First-principles data

compound	case	theory	remark	Q_Bader (mean) of added F bound to 2 Hf [e]	⟨d(F–Hf)⟩ for added F bonded to 2 Hf [angstrom]
amine-functionalized monoclinic HfO₂(001) with 3.8 NH₂/nm² and 3.8 OH/nm², both in bridging sites, after HF adsorption at 7.6 molecules/nm²	1.05 nm² cell	r2SCAN+rVV10	a rebuilt layer, which a real surface needn't reach; the starting surface has a lower form	-0.79	2.166